First-principles data

With r2SCAN meta-GGA, we obtain for Cs2Cu3CdSe4 (cesium copper cadmium selenide) (P-4m2) an E_f of -0.72 eV per atom. With r²SCAN+rVV10, we obtain for 2M-WS2 (C2/m) a net spin moment of 0.00 μ_B/atom.